{"compound": "TiPt2PdSi4", "space_group": "Pm", "method": "DFT-r2SCAN", "ΔH_f [eV atom⁻¹]": -0.58}